Computed values

Q: What does DFT-PBEsol give for CuAgI$_{2}$ (space group R$\bar{3}$m)?
A: The density is 7.272 g/cm³, the mean distance to the nearest neighbour is 2.856 Å, the lattice constant a is 4.061 Å, the lattice constant c is 20.39 Å and the mean distance from the I site to its 6 nearest neighbours is 2.898 Å.

Q: What does DFT-PBE give for W$_{2}$TeO$_{9}$ (space group Cmmm)?
A: The density is 5.822 g/cm³, the mean distance to the nearest neighbour is 1.917 Å, the lattice constant a is 7.448 Å, the lattice constant b is 12.78 Å, the lattice constant c is 3.831 Å and the mean distance from the Te site to its 6 nearest neighbours is 1.925 Å.

Task: estimate the DFT-PBEsol result for CoPdTi$_{2}$Si$_{4}$ (space group Pm).
Answer: density 5.428 g/cm³, mean distance to the nearest neighbour 2.363 Å, lattice constant a 5.389 Å, lattice constant b 3.575 Å, lattice constant c 5.930 Å and β of the conventional cell 90.48 °

Q: What does DFT-r2SCAN give for In$_{3}$Y$_{2}$N$_{5}$ (space group Immm)?
A: The density is 7.279 g/cm³, the mean distance to the nearest neighbour is 2.353 Å, the lattice constant a is 3.370 Å, the lattice constant b is 4.811 Å, the lattice constant c is 16.67 Å and the mean distance from the In site to its 6 nearest neighbours is 2.370 Å.